First-principles data

MgNiSi₂O₆ in C2/c, at 300 K | r²SCAN+U | cubic anharmonicity of the forces at classical thermal amplitudes as a percentage of the harmonic term 13 | percentage contribution of four-phonon processes to the scattering of heat-carrying phonons 5 | wave-like tunneling share of κ_L in percent 4
Ba₃Zn₃(TeO₆)(PO₄)₂ in P321, at 300 K | DFT (r2SCAN) | cubic anharmonicity of the forces at classical thermal amplitudes as a percentage of the harmonic term 14 | percentage contribution of four-phonon processes to the scattering of heat-carrying phonons 14 | wave-like tunneling share of κ_L in percent 22
Ba₂YBiO₆ in C2/m, at 300 K | DFT (r2SCAN) | cubic anharmonicity of the forces at classical thermal amplitudes as a percentage of the harmonic term 15 | percentage contribution of four-phonon processes to the scattering of heat-carrying phonons 22 | wave-like tunneling share of κ_L in percent 21
FeAsP in Pmn2₁, at 600 K | DFT (r2SCAN) | cubic anharmonicity of the forces at classical thermal amplitudes as a percentage of the harmonic term 16 | percentage contribution of four-phonon processes to the scattering of heat-carrying phonons 8 | wave-like tunneling share of κ_L in percent 1